Calculated properties

At the r²SCAN level, tetragonal CoBeSi (space group P4/nmm) (nonmagnetic calculation) shows an enthalpy of formation of -0.20 eV atom⁻¹.

According to r2SCAN+rVV10, Cs2GeI2Cl4 (space group I4/mmm) has an enthalpy of formation of -1.46 eV atom⁻¹.

According to r²SCAN, Ta6Ni16Be7 (space group Fm-3m) has an enthalpy of formation of -0.39 eV atom⁻¹.

At the r²SCAN level, CoRuSe4 (space group P21/c) shows an enthalpy of formation of -0.41 eV atom⁻¹.

At the BEEF-vdW level, orthorhombic NaFeO2 (space group Ima2) shows an enthalpy of formation of -1.49 eV atom⁻¹. As measured, Na2Fe2O4 (phase not stated) has a formation enthalpy of -1330.5 kJ/mol (298 K).

At the r2SCAN+rVV10 level, monoclinic AgTe2I (space group P2_1) shows an enthalpy of formation of -0.14 eV atom⁻¹.

According to r2SCAN+U, orthorhombic Ca2MnO3 (space group Pmmn) has an enthalpy of formation of -2.83 eV atom⁻¹.

According to r2SCAN+U, triclinic CrHfF6 (space group P-1) has an enthalpy of formation of -3.54 eV atom⁻¹.